## In3Lu5 (P63/mcm, No. 193)
PBE results
lattice constant a: 8.877 Å
lattice constant c: 6.393 Å

## hexagonal TiB2
revPBE+D3 results
formation energy: -1.20 eV per atom
experimental value: formation enthalpy -77.4 kcal/mol (298 K, oxygen bomb calorimetry)